Task: estimate the DFT (r2SCAN) result for LaBiAl2O6 in Imm2 (remark: signs depend on the cell's orientation).
Answer: electronic term of the EO tensor element r51 1.17 pm/V, electronic term of the EO tensor element r33 0.39 pm/V, electronic term of the EO tensor element r13 1.13 pm/V, electronic term of the EO tensor element r42 0.07 pm/V and electronic term of the EO tensor element r23 0.07 pm/V

Task: estimate the r2SCAN + spin-orbit coupling result for NaTa3N5 in Cmcm (remark: The undoped crystal's own electrons and holes change the coefficient by 10 μV/K or more up to 10²¹ per cm³ at 300 K, up to 10²¹ at 600 K and up to 10²¹ at 900 K, and the second set's often at heavier doping and lower temperature too. Those values hang on the overlap, and on giving electrons and holes the same relaxation time. r2SCAN can close a real gap. HSE06 gives these bands no gap).
Answer: Sa (undoped, 300 K) 15 μV/K, Sa (undoped, 600 K) 27 μV/K, Sa (undoped, 900 K) 32 μV/K, intrinsic Seebeck coefficient along the b axis at room temperature -2 μV/K, intrinsic Seebeck coefficient along the b axis at 600 K -3 μV/K and intrinsic Seebeck coefficient along the b axis at 900 K -5 μV/K

Q: What does HSE06 + spin-orbit coupling give for free holes in PtGeSe3 in C2/m?
A: The peak relaxation-time-normalized power factor at room temperature is 4.2 ×10¹⁰ W/(m K² s), the peak relaxation-time-normalized power factor at 600 K is 9.6 ×10¹⁰ W/(m K² s) and the peak relaxation-time-normalized power factor at 900 K is 14 ×10¹⁰ W/(m K² s).

Task: estimate the DFT (r2SCAN) result for SrYO(BO3) in Pnma.
Answer: static relative permittivity 10.7

Task: estimate the DFT (r2SCAN) result for Ca2RhHfO6 in P21/c (T/K = 600).
Answer: 50% thermal conductivity accumulation frequency 65 cm⁻¹ and 90% thermal conductivity accumulation frequency 188 cm⁻¹

Q: What does r2SCAN and HSE06 give for Cu2MgCr4S8 in R-3m?
A: The ν of the strongest IR band is 341 cm⁻¹, the infrared intensity IIR of the strongest IR-active phonon is 1227 km/mol, the total integrated IR intensity is 4751 km/mol and the highest polar LO phonon frequency is 420 cm⁻¹.

Task: estimate the DFT (r2SCAN) result for spinel MgRh2O4 (T/K = 300).
Answer: median MFP of heat-carrying phonons 210 nm, median speed of heat-carrying phonons 3.4 km s⁻¹ and median relaxation time of heat-carrying phonons 53 ps

Task: estimate the DFT (r2SCAN) result for CaCuSeF in P4/nmm.
Answer: rms atomic displacement of calcium per Cartesian direction at 298 K 0.094 Å, rms atomic displacement of copper per Cartesian direction at 298 K 0.139 Å, rms atomic displacement of selenium per Cartesian direction at 298 K 0.094 Å and rms atomic displacement of fluorine per Cartesian direction at 298 K 0.096 Å